| formula | space group | case | method | remark | result |
|---|---|---|---|---|---|
| Lu3Ge4 | Cmcm | r2SCAN structure, axes a < b < c | HSE06 | - | a-axis ρ₀λ figure of merit in the constant-mean-free-path approximation 22.2 ×10⁻¹⁶ Ω m²; (ρ₀λ)_b, constant mean free path 35.8 ×10⁻¹⁶ Ω m²; (ρ₀λ)_c, constant mean free path 26.0 ×10⁻¹⁶ Ω m²; ρλ product (constant mean free path, from the direction-averaged conductivity) 26.9 ×10⁻¹⁶ Ω m² |
| tetragonal pentamolybdenum trisilicide | - | - | TASK | not checked against measurements | a-axis ρ₀λ figure of merit in the constant-mean-free-path approximation 15.2 ×10⁻¹⁶ Ω m²; (ρ₀λ)_c, constant mean free path 18.0 ×10⁻¹⁶ Ω m²; product of bulk resistivity and electron mean free path, averaged over current directions, with constant mean free path 16.1 ×10⁻¹⁶ Ω m² |
| Zr$_2$Al$_4$C$_5$ | R-3m, rhombohedral | r2SCAN structure | HSE06 | - | a-axis ρ₀λ figure of merit in the constant-mean-free-path approximation 40.8 ×10⁻¹⁶ Ω m²; (ρ₀λ)_c, constant mean free path 99.9 ×10⁻¹⁶ Ω m²; ρλ product (constant mean free path, from the direction-averaged conductivity) 50.8 ×10⁻¹⁶ Ω m² |
| Ni$_5$Sb$_2$ | C2/m, monoclinic | r2SCAN structure, axes b < c < a | r2SCAN | - | ρλ product (constant mean free path, from the direction-averaged conductivity) 10.0 ×10⁻¹⁶ Ω m² |